Computed values

r2SCAN gives orthorhombic Cu₇O₃ (copper oxide) in Pmmm (remark: the magnetic order is undecided) a magnetic moment per atom of 0.01 μ_B/atom.
r2SCAN predicts that orthorhombic Sr₃RuSb₃ (strontium ruthenium antimonide) in Cmce has a magnetic moment per atom of 0.00 μ_B/atom.
r2SCAN gives tetragonal ScNb₂Pd intermetallic in P4mm a magnetic moment per atom of 0.00 μ_B/atom.
r2SCAN gives Ba2NiRuTe6 in P2 (remark: the magnetic order is undecided) a magnetic moment per atom of 0.01 μ_B/atom.
r2SCANh gives tetragonal perovskite PbTiO₃ a magnetic moment per atom of 0.00 μ_B/atom.
r2SCAN+U gives delafossite CuAlO₂ in R3̄m a magnetic moment per atom of 0.00 μ_B/atom.
r2SCAN predicts that monoclinic Ti₂TaN₂ (titanium tantalum nitride) in C2/m has a magnetic moment per atom of 0.00 μ_B/atom.
r2SCAN predicts that monoclinic La₃MoO₆ (lanthanum molybdenum oxide) in C2 has a magnetic moment per atom of 0.00 μ_B/atom.
r2SCAN gives tetragonal NaCuO (sodium copper oxide) in I4/mmm a magnetic moment per atom of 0.00 μ_B/atom.
r2SCAN+rVV10 predicts that monoclinic Ti₂O₃(SO₄) in C2 has a magnetic moment per atom of 0.00 μ_B/atom.
r2SCAN+U predicts that monoclinic YFeSc₂O₆ (yttrium iron scandium oxide) in P2₁ has a magnetic moment per atom of 0.00 μ_B/atom.
r2SCAN predicts that cubic Pt₃Sb (platinum antimonide) in Pm3̄m has a magnetic moment per atom of 0.00 μ_B/atom.